Task: estimate the ωB97M-V/SMD//B3LYP-D4 result for the intermediate in the aqueous cleavage of the Si-Cl bond of Si(SiH3)3-Cl (a cluster model of silicon after a halogen's etch) by HF (4 further explicit waters, etchant at 1 mol/L, associative path; at this point: adduct).
Answer: Si-Cl WBO (bond to leaving group) 0.29, IAO-derived charge of the silicon center 0.43 e, IAO charge q(Cl) of the leaving atom -0.68 e and Wiberg bond order of the new Si–F bond 0.42

Task: estimate the ωB97M-V/SMD//B3LYP-D4 result for the transition state in the aqueous cleavage of the Si-Cl bond of Si(SiH3)3-Cl (a cluster model of silicon after a halogen's etch) by water (no further explicit waters, etchant at 1 mol/L, direct path with no adduct; at this point: Si-O forms, Si-Cl breaks and H transfer).
Answer: Si-Cl WBO (bond to leaving group) 0.51, IAO-derived charge of the silicon center 0.39 e, IAO charge q(Cl) of the leaving atom -0.54 e and Si-O WBO (bond being formed) 0.35

Q: What does ωB97M-V/SMD//B3LYP-D4 give for the first transition state in the aqueous cleavage of the Si-Cl bond of Si(SiH3)3-Cl (a cluster model of silicon after a halogen's etch) by HF2⁻ (2 further explicit waters, etchant at 1 mol/L, associative path; at this point: Si-F forms)?
A: The Si-Cl WBO (bond to leaving group) is 0.61, the IAO-derived charge of the silicon center is 0.30 e, the IAO charge q(Cl) of the leaving atom is -0.52 e and the Si-F WBO (bond being formed) is 0.19.